Computed values

r2SCAN run on intermetallic Nb5Ru (Cmmm) finished: shortest Nb–Ru distance = 2.76 Å, shortest Nb–Nb bond length = 2.79 Å
r2SCAN run on YNb2O5N (P1) finished: shortest Nb–N distance = 1.77 Å, shortest Nb–O distance = 1.82 Å, shortest Y–O distance = 2.27 Å
r2SCAN run on Rh5Ge3 (rhodium germanide) (Pbam) finished: shortest Rh–Ge distance = 2.40 Å
r2SCAN+rVV10 run on CsCuCm2S4 (Cmcm) finished: shortest Cu–S distance = 2.33 Å, shortest Cm–S bond length = 2.74 Å, shortest Cs–S distance = 3.35 Å
r2SCAN run on Pd5Zn2Al (I4/mmm) finished: shortest Pd–Zn distance = 2.60 Å, shortest Pd–Al distance = 2.72 Å, shortest Pd–Pd bond length = 2.72 Å
r2SCAN run on SrCaSn2 (P4/mmm) finished: shortest Ca–Sn distance = 3.45 Å, shortest Sr–Sn distance = 3.45 Å
r2SCAN run on HfTaC (hafnium tantalum carbide) (Pnma) finished: shortest Ta–C distance = 2.17 Å, shortest Hf–C distance = 2.25 Å
r2SCAN run on Ca2Cu3ZnAs4 (calcium copper zinc arsenide) (P-4m2) finished: shortest Cu–As distance = 2.37 Å, shortest Zn–As distance = 2.55 Å, shortest Ca–Cu distance = 3.20 Å
r2SCAN run on intermetallic Cu5Au2Zn (I4/mmm) finished: shortest Cu–Cu bond length = 2.50 Å, shortest Cu–Zn distance = 2.50 Å, shortest Cu–Au distance = 2.66 Å
r2SCAN run on Ca4MgSn3 (I4/mcm) finished: shortest Mg–Mg bond length = 3.02 Å, shortest Sn–Sn bond length = 3.02 Å, shortest Mg–Sn distance = 3.03 Å, shortest Ca–Sn distance = 3.24 Å
r2SCAN run on intermetallic TaNbNi4Ir2 (Amm2) finished: shortest Ni–Ir distance = 2.57 Å, shortest Ni–Ni bond length = 2.59 Å, shortest Nb–Ni distance = 2.60 Å, shortest Ta–Ir distance = 2.62 Å
r2SCAN run on La4IrSb (lanthanum iridium antimonide) (P2_1/m) finished: shortest La–Ir distance = 2.85 Å, shortest La–Sb distance = 3.33 Å
r2SCAN+rVV10 run on Rb2MnSiTe4 (I-42m) finished: shortest Si–Te distance = 2.54 Å, shortest Mn–Te distance = 2.77 Å, shortest Rb–Rb bond length = 3.53 Å
r2SCAN+rVV10 run on La6Ir2Se3S (C2/m) finished: shortest La–Ir distance = 2.81 Å, shortest La–S distance = 3.00 Å, shortest La–Se distance = 3.07 Å
r2SCAN run on intermetallic La4RhIn3 (P4/mmm) finished: shortest La–Rh distance = 3.09 Å, shortest La–In distance = 3.43 Å
r2SCAN run on intermetallic MgMnRh4Ga2 (P4/mmm) finished: shortest Mn–Rh distance = 2.60 Å, shortest Rh–Ga distance = 2.60 Å, shortest Mg–Rh distance = 2.63 Å
r2SCAN run on Mn4CoZnN2 (manganese cobalt zinc nitride) (P-6m2) finished: shortest Mn–N distance = 2.00 Å, shortest Mn–Co distance = 2.55 Å, shortest Mn–Zn distance = 2.70 Å
r2SCAN run on thulium pentaphosphide (TmP5) (P2_1/m) finished: shortest P–P bond length = 2.16 Å, shortest Tm–P distance = 2.89 Å
r2SCAN run on Hf2Zn2Ga (Cmmm) finished: shortest Zn–Zn bond length = 2.47 Å, shortest Zn–Ga distance = 2.62 Å, shortest Hf–Zn distance = 2.83 Å
r2SCAN run on intermetallic SrMgAgAl2 (Imm2) finished: shortest Ag–Al distance = 2.62 Å, shortest Al–Al bond length = 2.72 Å, shortest Mg–Ag distance = 2.72 Å, shortest Sr–Al distance = 3.43 Å
r2SCAN run on Y2InAl2 (Cmmm) finished: shortest Al–Al bond length = 2.65 Å, shortest In–Al distance = 2.94 Å, shortest Y–Al distance = 3.10 Å
r2SCAN run on La8Ge5As (I-4) finished: shortest La–Ge distance = 3.06 Å, shortest La–As distance = 3.08 Å
r2SCAN+rVV10 run on ZnPSeS2 (C2/m) finished: shortest P–S distance = 2.03 Å, shortest P–Se distance = 2.19 Å, shortest Zn–S distance = 2.55 Å
r2SCAN run on Li2CaZrSe4 (lithium calcium zirconium selenide) (P2/m) finished: shortest Zr–Se distance = 2.68 Å, shortest Li–Se distance = 2.72 Å, shortest Ca–Se distance = 2.88 Å